Simulation summary

A free-standing 2D crystal of BiSb₃Se₄Te₂ (#8) (3L) was studied in rev-vdW-DF2, where its E_vac − E_VBM equals 5.45 eV. The (111) facet of antifluorite K₂Po (slab thickness = 19.1 Å) was studied in DFT (r2SCAN), where its E_vac − E_VBM equals 3.60 eV. The (100) facet of LaAuO₃ (#11) (slab thickness = 3.8 Å) was studied in DFT (PBEsol), where its E_vac − E_VBM equals 4.13 eV. Within r2SCAN+D3(BJ)-ATM, the (112̄0) facet of YZnAsO (#166) (slab thickness = 5.9 Å) is found to have an E_vac − E_VBM of 4.34 eV. Within BLYP, the (100) facet of ordered PbSe₀.₅Te₀.₅ (#141) (slab thickness = 12.6 Å) is found to have an E_vac − E_VBM of 4.25 eV. A (110) surface slab of CaSnO₃ (approximately 12 Å thick, indexed in the unit cell of the ordered structure) was studied in hybrid DFT (HSE06), where its E_vac − E_VBM equals 6.63 eV. Within hybrid DFT (HSE06), the (010) facet of ordered K₀.₆Na₀.₄I (#71) (slab thickness = 10.3 Å) is found to have an E_vac − E_VBM of 6.38 eV. Within DFT (r2SCAN), the (001) facet of MnGeO₃ (#15) (slab thickness = 5.2 Å) (remark: not the ground state) is found to have an E_vac − E_VBM of 4.89 eV. The (110) facet of ordered Rb₀.₂K₀.₈F (#12) (slab thickness = 10.8 Å) was studied in DFT (r2SCAN), where its E_vac − E_VBM equals 5.64 eV. The (001) surface of AgBS2 (C2/c) (11.6 Å film) was studied in PBEsol+D3(BJ), where its E_vac − E_VBM equals 5.93 eV. The (101) facet of RbCaCl₃ (#127) (slab thickness = 8.7 Å) was studied in mTASK, where its E_vac − E_VBM equals 7.58 eV. Within GAM, the (010) surface of RbAu2PSe4 (I222) (4.0 Å film) is found to have an E_vac − E_VBM of 5.07 eV. The (001) surface of MgSnGe2O6 (C2/c) (8.0 Å film) was studied in r2SCAN+rVV10, where its E_vac − E_VBM equals 6.47 eV. The (100) facet of In₂AlPAs₂ (#119) (slab thickness = 8.3 Å) was studied in DFT (r2SCAN), where its E_vac − E_VBM equals 5.36 eV. Within hybrid DFT (HSE06), the (010) facet of SrScAgTe₃ (#11) (slab thickness = 8.5 Å) is found to have an E_vac − E_VBM of 5.38 eV. Within hybrid DFT (HSE06), the (010) facet of SrMgZn₂F₈ (#65) (slab thickness = 10.6 Å) is found to have an E_vac − E_VBM of 9.03 eV. The (100) facet of PbCd₄Te₅ (#44) (slab thickness = 4.6 Å) was studied in hybrid DFT (HSE06), where its E_vac − E_VBM equals 5.88 eV. Within r2SCAN+rVV10, a free-standing 2D crystal of In₂PbF₄ (#139) (4L) is found to have an E_vac − E_VBM of 4.75 eV. The (010) surface of Sc2S3 (C2/c) (21.7 Å film) was studied in hybrid DFT (HSE06), where its E_vac − E_VBM equals 6.28 eV. Within hybrid DFT (HSE06), the (112̄0) facet of MgCdZn₃Te₅ (#160) (slab thickness = 8.8 Å) is found to have an E_vac − E_VBM of 5.87 eV. Within hybrid DFT (HSE06), the (100) facet of SrInAlTe₄ (#125) (slab thickness = 4.1 Å) is found to have an E_vac − E_VBM of 5.94 eV. The (100) surface of HfO2 (Pbcn) (9.8 Å film) was studied in DFT (r2SCAN), where its E_vac − E_VBM equals 7.68 eV. Within r2SCAN+rVV10, a free-standing 2D crystal of SiSbTe₃ (#148) (1-layer) is found to have an E_vac − E_VBM of 5.13 eV. The (001) facet of GdLuO₃ (#62) (slab thickness = 8.4 Å) was studied in DFT (PBEsol), where its E_vac − E_VBM equals 5.43 eV. A (112̄0) surface slab of RbMgCrBr₆ (ca. 10 Å thick, outermost bromine exchanged for chlorine) was studied in DFT (PBEsol), where its E_vac − E_VBM equals 6.07 eV. Within HISS, the (110) facet of SrAsH (#11) (slab thickness = 9.5 Å) is found to have an E_vac − E_VBM of 4.21 eV. Within HISS, a sheet of YGaI4 (C2/m) (1 layer) is found to have an E_vac − E_VBM of 6.03 eV. The (101̄1) facet of Ca₂PbBr₆ (#162) (slab thickness = 9.0 Å) was studied in PBEsol+D3(BJ), where its E_vac − E_VBM equals 6.94 eV. Within hybrid DFT (HSE06), the (010) surface of Ba2SbSnP (P21/m) (4.6 Å film) is found to have an E_vac − E_VBM of 3.95 eV. The (112̄0) facet of CuBiS₂ (#166) (slab thickness = 6.3 Å) was studied in DFT (r2SCAN), where its E_vac − E_VBM equals 5.05 eV. The (100) facet of CdZn₂SeTe₂ (#119) (slab thickness = 10.7 Å) was studied in DFT (LDA), where its E_vac − E_VBM equals 5.39 eV. Within hybrid DFT (HSE06), the (010) facet of ordered InP₀.₈Sb₀.₂ (#8) (slab thickness = 8.5 Å) is found to have an E_vac − E_VBM of 5.46 eV.